DFT results

o-HfO2 (Pca21, #29), tantalum-for-hafnium substitution, net spin 0 μB at charge -3 and 1 μB at charge -4; r²SCAN (remark: such values missed their lab check); ΔE_rel at q = -3, initial geometry q = -4: 1.18 eV; Huang–Rhys factor S for relaxation in charge state -3 from the geometry of charge state -4: 55; effective harmonic phonon energy of the q = -3 potential energy curve in the -3/-4 configuration coordinate diagram: 17 meV; effective harmonic phonon energy of the q = -4 potential energy curve in the -3/-4 configuration coordinate diagram: 14 meV; emission bandwidth at 0 K for hole capture by a center of charge -4: 0.40 eV